LaCePt₈In₂ [P4̄m2] by HSE06 → average DOS within approximately ±0.4 eV of the Fermi level 0.536 states/eV per atom
Ni5AuInCo [Immm] by BEEF-vdW → average DOS within approximately ±0.4 eV of the Fermi level 1.156 states/eV per atom, spin polarisation of the electronic states near the Fermi level -55.66 %, highest spin magnetic moment among all atomic sites 1.837 μB
RuCo₅Cu₂ [P6̄m2] by LDA → average DOS within approximately ±0.4 eV of the Fermi level 1.128 states/eV per atom, spin polarisation of the electronic states near the Fermi level -22.87 %, highest spin magnetic moment among all atomic sites 1.517 μB
Ti3CrTe8 [R-3m], neutral Te vacancy (next to 1 Cr and 2 Ti), 24-atom cell by rVV10 → average DOS within approximately ±0.4 eV of the Fermi level 0.530 states/eV per atom, spin polarisation of the electronic states near the Fermi level 19.62 %, net spin magnetisation per cell 6.577 μB, highest spin magnetic moment among all atomic sites 3.166 μB